Calculated properties

Formula, Symmetry, System, experimental value, Theory, Remark, Result
HfSnO₄, Cmmm, "+2.4% strain along the [100] axis, no transverse cell relaxation", -, PET-OMAD-S (machine-learned potential), without LO-TO splitting, top zone-centre optical mode 724 cm⁻¹
MgPdF4, Cmmm, -1% biaxial strain in the (010) plane, -, DFT (PBE), -, cell length a 6.675 angstrom; cell parameter along the b axis 6.865 angstrom; c 3.349 angstrom; theoretical density 4.474 g/cm^3; mean distance to the closest neighbouring atom 2.042 angstrom; minimum first-shell coordination distance d_min of F 1.979 angstrom
CdZnS₂, P3m1, biaxially strained by +1.2% in the (101̄0) plane, -, r2SCAN meta-GGA, -, volume per atom 23 Å^3/atom
LaCl, R3̄m, -, "a = 4.103, c = 27.596 Å (ZrBr type, single crystal, X-ray diffraction)", r2SCAN+D3(BJ), doubtful: two programs disagree under rev-vdW-DF2, c 27.70 angstrom